Simulation summary

- titanium vanadium carbide TiV5C4 [No. 12]: r²SCAN Bader partial charge averaged over Ti sites 1.72 e, Bader partial charge averaged over V sites 1.12 e, Bader partial charge averaged over C sites -1.83 e
- SrPt5Ge2 [Immm]: r²SCAN Bader partial charge averaged over Sr sites 1.44 e, Bader partial charge averaged over Pt sites -0.53 e, Bader partial charge averaged over Ge sites 0.60 e